Within r²SCAN, a sheet of Ge2BiSb3Te8 in Pm (1 layer) (remark: doubtful) is found to have an ionization potential (IP) of 5.3 eV.
A 2D sheet of Bi4S3Te3 in C2/m, monoclinic (N = 2 layers) was studied in PBE+D3(BJ), where its energy of cleavage equals 0.4 J m⁻².
A sheet of BiSb3Se3Te3 in Pm (1 layer) was studied in PBE+D3 (remark: doubtful), where its EA equals 4.2 eV.
Within PBE, a Ga-for-Al substitution (Ga_Al) in AlBaGe in P-6m2, hexagonal (biaxially strained by +2.25% in the ordered crystal's own (0001) plane, 1 out of 8) is found to have a length of lattice vector a of 4.482 Å, a unit-cell parameter c of 5.100 Å, an average distance from the impurity site to the 3 nearest atoms of 2.600 Å and a volume change per atom of -0.166 %.
Within HSE06@PBE, the neutral Ga vacancy (V_Ga) in GaN in P6_3mc, hexagonal (36-atom supercell at +4.5% (0001) epitaxial strain) is found to have a computed largest Eg near the Fermi energy of 0.551 eV, a computed E_LUMO − E_HOMO of 0.257 eV, a total spin moment per cell of 2.999 μB and a largest atomic spin magnetic moment of 0.240 μB. Experiment gives undoped GaN (wurtzite, P63mc) a band gap of 3.44 eV (300 K).
A Pb-for-Sn substitution (Pb_Sn) in Bi3Sn3Th2 in R-3m, rhombohedral (1/12 substitution) was studied in r²SCAN, where its energy of substitution equals 0.0 eV.
Within LDA, chalcopyrite As2MgSn (remark: doubtful: it includes the strain energy of another functional's geometry) is found to have a formation energy from the elements of -0.3 eV per atom.
A neutral Ti-on-Ga antisite in YTi2Ga4 in I4/mmm (28-atom cell, from the pure elements) was studied in r2SCAN+rVV10 (remark: doubtful: it includes the strain energy of another functional's geometry), where its formation enthalpy equals 1.3 eV.
Within r2SCAN+rVV10, a neutral O vacancy (site 2 of 3) in TiSi3O8 in Cmmm (24-atom cell, from the pure elements) (remark: doubtful: it includes the strain energy of another functional's geometry) is found to have a formation enthalpy of 6.4 eV.
Within Stillinger-Weber (force field), the (010) surface of Cd2SSe in Pmc21 (21.9 Å film) is found to have a surface energy per unit area of 0.7 J m⁻².
The (110) face of zinc-blende InSb (slab thickness = 18.8 Å) was studied in PBE, where its computed direct gap Eg,dir equals 0.248 eV. In the lab, bulk InSb (cubic, F-43m) shows a band gap of 0.18 eV (300 K).
Within PBE, BiNaSeTe in R3m, rhombohedral is found to have a computed Eg of 1.1 eV.
The (10-10) surface of InAlO3 in P63/mmc (11.3 Å film) was studied in HSE06@PBE, where its computed Eg equals 2.9 eV.
LiCd3 in Pm-3m was studied in PBE, where its bulk modulus equals 39 GPa.
1T-VTe2 in P-3m1 was studied in r2SCAN+D3(BJ), where its electronic DOS in a window of about ±0.2 eV centered on the Fermi energy equals 0.741 states/eV per atom, its Fermi velocity averaged over the Fermi surface equals 2.446 10⁵ m/s, its DOS spin polarization near EF equals 74.09 % and its largest atomic spin magnetic moment equals 1.608 μB.
Within PBEsol, a (0001)-cut slab of PbTi3 (~10 Å thick) (remark: doubtful: a missing or small moment may come from starting with too little spin, or none) is found to have an electronic DOS in a window of about ±0.2 eV centered on the Fermi energy of 1.552 states/eV per atom.
Within PBE+D3(BJ), Ge3Sn in R3m, rhombohedral is found to have an electronic DOS in a window of about ±0.4 eV centered on the Fermi energy of 0.077 states/eV per atom.
A neutral Co vacancy in CoNiB2 in Amm2 (24-atom cell) was studied in PBE, where its electronic DOS in a window of about ±0.4 eV centered on the Fermi energy equals 0.450 states/eV per atom and its DOS spin polarization near EF equals -1.63 %.
Within r²SCAN, the (101) face of C16 NiZr2 (slab thickness = 6.0 Å) is found to have an average nearest-neighbor distance ⟨dNN⟩ of 2.595 Å, a vertical distance between the film's topmost and bottommost nuclei of 4.563 Å and a smallest interatomic separation of 2.552 Å.
AlMgO6SrTa in F-43m, cubic was studied in PBE (remark: doubtful), where its directional harmonic mean hole mass ⟨1/mh*⟩⁻¹ equals 1.303 m_e.
CoNi6Pt in P4/mmm, tetragonal was studied in BLYP, where its computed Eg equals 0.0 eV.
yellow ITl was studied in HSE06@PBE, where its computed Eg equals 2.5 eV. Measurements on it find a band gap of 2.79 eV.
HfSe2Te2Zr in P2/m, monoclinic was studied in PBE+D3(BJ), where its electronic DOS in a window of about ±0.4 eV centered on the Fermi energy equals 0.247 states/eV per atom.
The (11-20) face of Pb3S2Se in P-3m1, trigonal (slab thickness = 4.2 Å) was studied in HSE06, where its computed direct gap Eg,dir equals 2.525 eV.
Within PBE, the (11-20) face of As3Ga5P2 in R3m, rhombohedral (slab thickness = 4.0 Å) is found to have an ionization potential (IP) of 5.4 eV.
The (0001) face of low quartz (O2Si) (slab thickness = 9.2 Å) was studied in PBE, where its EA equals 4.8 eV. Experiment gives O2Si (phase not stated) an electron affinity of 0.9 eV.
NiSi2Ti in P4/mmm, tetragonal was studied in PBE, where its electronic DOS in a window of about ±0.4 eV centered on the Fermi energy equals 0.526 states/eV per atom.
Within PET-OMAD-S (machine-learned potential), As substituting for Si (6-fold site) in NbReSi in P31m (1 in 9) is found to have an energy of substitution of 1.4 eV.
A (001)-cut slab of BNi (thickness ≈ 9 Å, Al substituted for the outermost B) was studied in LDA, where its electronic DOS in a window of about ±0.2 eV centered on the Fermi energy equals 0.427 states/eV per atom.
Within rSCAN, ZrSeTe in R3m (remark: doubtful: the gap is so narrow that the bands may be crossed or inverted) is found to have a computed direct gap Eg,dir of 0.819 eV.
Within PET-OMat-S (machine-learned potential), the neutral N vacancy (V_N) (next to 6 Ti) in HfN3Ti2 in P-3m1, trigonal (24-atom supercell, elemental reference states) is found to have a formation enthalpy of 2.8 eV.
Within PBE, the (110) face of CNNbTi in P4/mmm, tetragonal (slab thickness = 8.8 Å) is found to have an average nearest-neighbor distance ⟨dNN⟩ of 2.091 Å, a vertical distance between the film's topmost and bottommost nuclei of 6.795 Å and a smallest interatomic separation of 1.994 Å.